Computed values

According to DFT-HSE06, a near-interfacial O_i defect in the SiO$_2$-on-4H-SiC(11$\bar{2}$0) structure (1.7 Å into the 4H-SiC from interface 2, bonded to 3 Si at charge +2, bonded to 1 C + 1 Si at charge -2) (remark: one site in one model; a metastable level; includes a wider rearrangement of the stack; the defect moves or rebonds away from this site; this method missed its lab check; includes rebonding) has a vertical level above valence band of 4H-SiC (charge +1 to 0) of 2.91 eV, a relaxation energy after the vertical transition (charge +1 to 0) of 2.71 eV and a mass-weighted displacement ΔQ between the charge states (+1/0) of 9.6 amu^½ Å.